{"compound": "HfNbSi₂", "space_group": "#166", "method": "PBEsol", "heat of formation [eV atom⁻¹]": -0.4}